Calculated properties

compound  space group  theory  mean free path above which phonons carry half of the heat at 300 K (Boltzmann transport, r²SCAN) [nm]  relative weight of four-phonon processes in the scattering of heat-conducting phonons at 300 K (r2SCAN Boltzmann transport) [%]
Al4As4CdMn5Se6  R3m  DFT-r2SCAN  56.0  21.0
CoS2Zn  Pmc2_1  DFT-r2SCAN  345.8  18.3